First-principles data

Formula & System & Functional & Result \\
\hline
transition state 2 in the aqueous-phase scission of the Si-Si bond of Si(SiH$_3$)(OH)$_2$-SiH$_3$, a cluster model of Si, by the F⁻ anion & 2 further explicit waters, etchant at 1 mol/L, associative path; at this point: Si-Si breaks & ωB97M-V/SMD//B3LYP-D4 & Wiberg bond index of the Si–Si bond to the leaving group 0.32; intrinsic atomic orbital (IAO) charge on the Si center 1.45 e; IAO atomic charge on the departing Si atom -0.19 e \\
intermediate in the aqueous oxidation of the Si-Si bond of SiH3-SiH3 (a cluster model of silicon) by HO2⁻ & 2 further explicit waters, etchant at 1 mol/L, multistep oxidation; at this point: with the bond whole & ωB97M-V/SMD//B3LYP-D4 & Wiberg bond index of the Si–Si bond to the leaving group 0.96; intrinsic atomic orbital (IAO) charge on the Si center 0.31 e; IAO atomic charge on the departing Si atom 0.54 e \\
first transition state in the aqueous cleavage of the Si-Si bond of SiH2-SiH2 in the ring SiH2(SiH2)4 (a cluster model of amorphous silicon) by OH⁻ & 3 further explicit waters, etchant at 1 mol/L, associative path; at this point: Si-O forms & ωB97M-V/SMD//B3LYP-D4 & Wiberg bond index of the Si–Si bond to the leaving group 0.97; intrinsic atomic orbital (IAO) charge on the Si center 0.34 e; IAO atomic charge on the departing Si atom 0.20 e; Wiberg index of the developing Si···O bond 0.22 \\
third transition state in the aqueous oxidation of the Si-Si bond of Si(OH)F-Si on an edge of a ten-atom cage cut from silicon and capped with H, as on a (100) face (a cluster model of silicon) by peracetic acid with HF & 3 further explicit waters, etchant at 1 mol/L, its parts already together, multistep oxidation; at this point: Si-O forms, Si-Si breaks, O-O breaks and 4 H transfers & ωB97M-V/SMD//B3LYP-D4 & Wiberg bond index of the Si–Si bond to the leaving group 0.70; intrinsic atomic orbital (IAO) charge on the Si center 1.22 e; IAO atomic charge on the departing Si atom 0.02 e \\